| Compound | System | Theory | Remark | E_TS(covered) − E_TS(clean), both relative to the gas phase [eV] |
|---|---|---|---|---|
| HCOOH* dissociation to CHOH* and O* on the Mo(110) surface at a Cp precoverage of 2.3 nm⁻² | 1.75 nm² cell | optB88-vdW//rev-vdW-DF2 | the same calculation in rev-vdW-DF2 missed its lab check on clean surfaces' barriers; the barrier may be too high, as the path starts above the reactants' lowest state; the clean surface's cell may differ in width | 0.12 |
| bond cleavage in CH3CH(CH3)OH* yielding CH3CH(CH3)O* and H* on the (0001) facet of Ru after preadsorption of 1.9 C5H4Et per nm² | 1.59 nm² cell | RPBE//rev-vdW-DF2 | the clean surface's cell may differ in width | 0.13 |